{"compound": "amorphous phase of In-Ga-Zn-O with 5:1:6 cation stoichiometry", "system": "Zn atom (bonded to 3 O; to 4 O without the defect; 3.19 Å from the defect) at an O vacancy (charge +2; the missing O was bonded to 1 In, 1 Ga and 1 Zn; nearest metals Zn at 2.4 Å, Ga at 2.7 Å, In at 2.8 Å, Zn at 3.2 Å and Zn at 3.3 Å)", "method": "LAK on r²SCAN geometries", "remark": "such values missed their lab check; a learned potential made the glass", "C_Q (e²qQ/h) of ⁶⁷Zn [MHz]": 57.4}
{"compound": "a-InGaZnO₄ at a low density of 5.53 g/cm³", "system": "Zn atom (neighbours O at 1.92, 1.99 and 2.06 Å; H at 1.66 Å; nearest metal Zn at 3.21 Å; 1.66 Å from the defect) at an O vacancy holding one H (charge -1; as H on metal; the missing O was bonded to 1 In, 1 Ga and 2 Zn; nearest metals Zn at 1.9 Å, Ga at 1.9 Å, In at 2.3 Å, Zn at 2.4 Å and Ga at 3.5 Å)", "method": "LAK on r²SCAN geometries", "remark": "such values missed their lab check; a learned potential made the glass; it may ionize in a larger cell; metals trap two of the electrons, and in HSE06 such forms are almost never as stable as charge +1", "C_Q (e²qQ/h) of ⁶⁷Zn [MHz]": -14.0, "quadrupolar asymmetry parameter ηQ": 0.47}
{"compound": "amorphous indium-zinc oxide (1:3 In:Zn)", "system": "Zn atom (bonded to 4 O; 2.59 Å from the defect) at interstitial H (charge -1; as H on metal; nearest metals Zn at 1.7 Å, In at 1.9 Å, Zn at 2.6 Å, Zn at 2.8 Å and Zn at 3.2 Å)", "method": "DFT (r2SCAN)", "remark": "such values missed their lab check; a learned potential made the glass; usually not the lowest form at this charge", "C_Q (e²qQ/h) of ⁶⁷Zn [MHz]": 18.5, "quadrupolar asymmetry parameter ηQ": 0.32}
{"compound": "amorphous phase of In-Ga-Zn-O with 4:2:3 cation stoichiometry", "system": "Zn atom (bonded to 4 O at 1.91 to 2.13 Å), defect-free, quenched sample 2", "method": "DFT (r2SCAN)", "remark": "such values missed their lab check; a learned potential made the glass", "C_Q (e²qQ/h) of ⁶⁷Zn [MHz]": 32.1, "quadrupolar asymmetry parameter ηQ": 0.22}
{"compound": "amorphous In-Ga-Zn oxide (In:Ga:Zn = 1:3:6)", "system": "Zn atom (neighbours O at 1.86, 1.87 and 1.92 Å; nearest metal Zn at 2.96 Å; 2.77 Å from the defect) at interstitial H (charge +1; as a hydroxyl; nearest metals Zn at 2.4 Å, Ga at 2.5 Å, Zn at 2.6 Å, Zn at 2.8 Å and Zn at 2.9 Å)", "method": "HSE06 on r²SCAN geometries", "remark": "such values missed their lab check; a learned potential made the glass", "C_Q (e²qQ/h) of ⁶⁷Zn [MHz]": 53.9, "quadrupolar asymmetry parameter ηQ": 0.31}
{"compound": "amorphous In-Ga-Zn oxide (In:Ga:Zn = 1:1:4)", "system": "Zn atom (bonded to 4 O; 3.34 Å from the defect) at an O vacancy (charge 0; the missing O was bonded to 4 Zn; nearest metals Zn at 1.5 Å, Zn at 1.8 Å, Zn at 1.9 Å, Zn at 3.2 Å and Zn at 3.3 Å)", "method": "LAK on r²SCAN geometries", "remark": "such values missed their lab check; a learned potential made the glass", "C_Q (e²qQ/h) of ⁶⁷Zn [MHz]": -34.8}
{"compound": "amorphous phase of In-Ga-Zn-O with 1:2:1 cation stoichiometry", "system": "Zn atom (bonded to 4 O; 3.99 Å from the defect) at an O vacancy (charge 0; the missing O was bonded to 3 Ga; nearest metals Ga at 1.6 Å, Ga at 1.6 Å, Ga at 2.4 Å, Ga at 3.2 Å and Zn at 3.4 Å)", "method": "DFT (r2SCAN)", "remark": "such values missed their lab check; a learned potential made the glass", "C_Q (e²qQ/h) of ⁶⁷Zn [MHz]": -17.0, "quadrupolar asymmetry parameter ηQ": 0.53}
{"compound": "amorphous In-Ga-Zn oxide (In:Ga:Zn = 3:1:1)", "system": "Zn atom (bonded to 4 O; 3.94 Å from the defect) at an O vacancy holding one H (charge -1; as H on metal; the missing O was bonded to 2 In and 2 Zn; nearest metals Ga at 1.6 Å, In at 1.6 Å, Zn at 2.1 Å, Ga at 3.2 Å and Zn at 3.4 Å)", "method": "DFT (r2SCAN)", "remark": "such values missed their lab check; a learned potential made the glass; it may ionize in a larger cell; metals trap two of the electrons, and in HSE06 such forms are almost never as stable as charge +1; the sign means little, as η is near 1", "C_Q (e²qQ/h) of ⁶⁷Zn [MHz]": -12.4, "quadrupolar asymmetry parameter ηQ": 0.99}